Calculated properties

alpha-quartz SiO$_{2}$, (P$_{\mathrm{Si}}$ + Ga$_{\mathrm{Si}}$) complex, charge 0 | r2SCAN meta-GGA (remark: such values missed their lab check) | Si 2p E$_{B}$(defective) − E$_{B}$(pristine) in the initial-state picture for an atom 4.1 Å from the defect centre: -0.55 eV | Si 2p E$_{B}$(defective) − E$_{B}$(pristine) in the initial-state picture for an atom 4.5 Å from the defect centre: 0.59 eV
Si, Ag$_{\mathrm{i}}$ defect, charge +1 | r2SCAN meta-GGA (remark: such values missed their lab check; one k-point can split like atoms by about 0.3 eV; the frozen core may make Si's shifts 10 to 20% too large) | initial-state Si 2p BE shift vs. the perfect crystal (avg. of 4 atoms, 2.5 Å from defect center): 0.63 eV | initial-state Si 2p BE shift vs. the perfect crystal (avg. of 6 atoms, 2.8 Å from defect center): 0.51 eV | initial-state Si 2p BE shift vs. the perfect crystal (avg. of 5 atoms, 4.5 Å from defect center): 0.26 eV
4H-SiC, (F$_{\mathrm{C}}$ + B$_{\mathrm{C}}$) complex, 4H polytype, charge +2, on the C site with 4 Si at 1.89 Å and the C site with 4 Si at 1.88 to 1.90 Å | r2SCAN meta-GGA (remark: such values missed their lab check; the frozen core may make Si's shifts 10 to 20% too large) | Si 2p E$_{B}$(defective) − E$_{B}$(pristine) in the initial-state picture for an atom 1.4 Å from the defect centre: 0.80 eV | silicon 2p initial-state chemical shift in binding energy, referenced to the perfect lattice and averaged over the 2 atoms in the lower-valued of 2 distinct sets lying 2.6 Å from the centre of the defect: 0.07 eV | mean Si 2p BE shift vs. defect-free bulk in the initial-state approximation (2 atoms 2.6 Å from the defect centre, higher-valued of 2 groups at this distance): 1.75 eV | Si 2p E$_{B}$(defective) − E$_{B}$(pristine) in the initial-state picture for an atom 3.3 Å from the defect centre: 1.76 eV | Si 2p E$_{B}$(defective) − E$_{B}$(pristine) in the initial-state picture for an atom 3.4 Å from the defect centre: 0.22 eV